| formula | space group | system | theory | remark | stretching force constant between nickel and each of its 4 nearest phosphorus atoms [eV/Å²] | stretching force constant between nickel and each of its 6 nearest aluminum atoms [eV/Å²] |
|---|---|---|---|---|---|---|
| zinc-blende AlP | F-43m | interstitial Ni, neutral | DFT-HSE06 | rough, as an atom is too loosely held to be harmonic | 1.8 | 0.2 |